{"formula": "tetragonal YAgSb2", "sg": "P4/nmm", "xc": "r²SCAN", "Ag–Sb nearest-neighbor distance [Å]": 2.89, "shortest Sb–Sb distance [Å]": 3.03, "Y–Sb nearest-neighbor distance [Å]": 3.17}
{"formula": "orthorhombic Sr4BiS2", "sg": "Cmcm", "xc": "r2SCAN+rVV10", "E_f [eV/atom]": -1.8}
{"formula": "trigonal NaPbBiBr6", "sg": "P-31c", "xc": "r2SCAN+rVV10", "Bi–Br nearest-neighbor distance [Å]": 2.87, "Na–Br nearest-neighbor distance [Å]": 2.97, "Pb–Br nearest-neighbor distance [Å]": 3.02}
{"formula": "TlAuPuSe3", "sg": "Cmcm", "xc": "r2SCAN+rVV10", "energy separation between the spin-up and spin-down valence band maxima [eV]": 0.10, "opposite-spin CBM relative to the overall CBM [eV]": 1.32}